Calculations on the V_Ta–F complex in AlTa$_{2}$C (#194) (F adjacent to 3 Al and 1 Ta) with DFT (r2SCAN) yield a d$_{min}$(F-Al) of 2.01 angstrom, a d$_{min}$(F-Ta) of 2.30 angstrom, a distance from F to the nearest occupied ideal Al lattice site of 1.78 angstrom and an off-centre distance of F from the nearest Ta vacancy site of 2.2 angstrom.